Simulation summary

Compound  Space group  Theory  Magnetic moment [μB/atom]
cubic NiO  #225  r²SCAN+rVV10  0.0